According to PBEsol, a neutral zinc vacancy (site 2 of 2) in MgZn₂Te₃ (P4̄m2, No. 115) (24-atom cell) has a calculated largest energy gap near the Fermi level of 1.333 eV and a calculated gap between the highest occupied and lowest unoccupied levels of 0.000 eV.
At the B3LYP level, alpha-LiAlO2 (R-3m) (under +1% of biaxial strain in the (0001) plane ({111} on the underlying cubic axes)) shows a calculated largest energy gap near the Fermi level of 8.523 eV and a calculated gap between the highest occupied and lowest unoccupied levels of 8.523 eV.
At the LDA level, ScInSiGeO₇ (P1, No. 1) shows a calculated largest energy gap near the Fermi level of 2.935 eV and a calculated gap between the highest occupied and lowest unoccupied levels of 2.935 eV.
According to LDA, ordered Sc₀.₅Al₀.₅N (R3m, No. 160) has a calculated largest energy gap near the Fermi level of 2.886 eV and a calculated gap between the highest occupied and lowest unoccupied levels of 2.886 eV.